- Fe$_7$Ge$_3$ (space group C2/m): r2SCAN meta-GGA formation energy -0.01 eV/atom
- CaNb6Sn6 (space group P6/mmm): r2SCAN+rVV10 formation energy -0.31 eV/atom
- Y3Zr2N4 (space group P-3m1): r2SCAN meta-GGA formation energy -1.73 eV/atom
- PbAl$_2$O$_4$ (space group Ama2): HSE06 hybrid DFT formation energy -2.56 eV/atom
- W$_2$MoMn$_3$B$_4$ (space group Amm2): r2SCAN meta-GGA formation energy -0.42 eV/atom
- Ba3MoN3 (space group P63/m): r2SCAN meta-GGA formation energy -0.91 eV/atom
- Y$_2$AsS (space group R-3m): r2SCAN meta-GGA formation energy -2.08 eV/atom
- K$_2$Zn$_6$O$_7$ (space group Pnnm), spin-unpolarized: r2SCAN meta-GGA formation energy -1.60 eV/atom
- K$_3$Ta$_3$O$_6$(BO$_3$)$_2$ (space group P-62m): r2SCANh formation energy -2.88 eV/atom
- Sb(TeO$_3$)Cl (space group Pnma): r2SCAN+rVV10 formation energy -1.26 eV/atom
- Fe$_7$Al$_3$ (space group C2/m): r2SCAN meta-GGA formation energy -0.18 eV/atom
- Li2Fe3F8 (space group C2/m): HSE06 hybrid DFT formation energy -2.67 eV/atom